Calculated properties

At the Stillinger-Weber (force field) level, Cd3HgS2Se2 (P3m1, No. 156) shows a min. optical phonon freq. at Γ (imag. as negative) of 43.80 cm^-1.
According to r2SCAN, ZrSn3S6Se2 (R-3m, No. 166) (on the lattice of TiSn3S6Se2) has an avg. NN distance r_NN of 2.594 Å and a mean bond length between the Zr site and its 6 nearest neighbours of 2.572 Å.
According to PBEsol, Ti4Zr3VGe4 (I-42m) (remark: doubtful) has a mixing enthalpy with respect to P4/nmm TiVGe and P4/nmm TiZrGe of 27.99 meV per atom.
At the PBEsol level, K3AuS2 (R-3c, No. 167) shows a mean clamped-ion dielectric constant of 3.595, a polarization-averaged long-wavelength refractive index of 1.896 and an extraordinary minus ordinary refractive index of 0.349.
At the PBEsol level, Ga4N3As (P3m1, No. 156) (-3% uniaxial strain along [1-100]) (remark: without LO-TO splitting) shows an ω_max(Γ) of 630 cm^-1.
According to PET-MAD-S 1.6 (machine-learned potential), Hf3Mo (Immm, No. 71) (on the lattice of Ti3Mo) has a min. optical phonon freq. at Γ (imag. as negative) of 87.48 cm^-1.
At the r2SCAN level, Ba2SiGeO6 (P2_1, No. 4) shows an atomic volume of 16.7 Å³/atom.
At the BEEF-vdW level, ZrPt2Zn (P4/mmm, No. 123) shows a ΔH_f of -0.68 eV atom⁻¹.